Calculated properties

[transition-state theory on optB88-vdW//r2SCAN+rVV10 (no better than guessing on published processes)] clean Ru(0001) surface versus an a-HfO2 surface with 6.7 OH groups per nm², initial uptake of tris(acetylacetonato)ruthenium with no inhibitor, precursor pressure of 10 Pa (remark: r2SCAN+rVV10 missed its lab check on sticking probabilities; first steps on ideal surfaces, not a film's selectivity; one patch of a glass that a learned potential made; this approach missed its lab check on selectivity; uptake on Ru(0001) may be too high): log10 of the uptake rate ratio of Ru(0001) to HfO2 at 250 °C = 5.5, log10 of the uptake rate ratio of Ru(0001) to HfO2 at 350 °C = 6.0